{"compound": "monoclinic TiZn2O4", "space_group": "C2, #5", "method": "r²SCAN", "mean Bader charge (Zn) [e]": 1.36, "mean Bader charge (Ti) [e]": 2.34, "mean Bader charge (O) [e]": -1.27}
{"compound": "tetragonal La5SiTe4", "space_group": "I4/m, #87", "method": "r²SCAN+rVV10", "mean Bader charge (La) [e]": 1.52, "mean Bader charge (Si) [e]": -1.99, "mean Bader charge (Te) [e]": -1.41}